r2SCAN run on Co (P6/mmm, No. 191), (0001) face, 8.8 Å film finished: near-Fermi-level density of states (DOS, window half-width ≈ 0.2 eV) = 0.781 states/eV per atom, spin polarisation in the vicinity of the Fermi level = -67.83 %, largest atomic spin magnetic moment = 2.026 μB, orbital magnetic moment of the most magnetic element = 0.073 μB
mBEEF run on NdRhSi3 (I4mm) finished: near-Fermi-level density of states (DOS, window half-width ≈ 0.2 eV) = 0.487 states/eV per atom, spin polarisation in the vicinity of the Fermi level = 39.96 %, largest atomic spin magnetic moment = 2.899 μB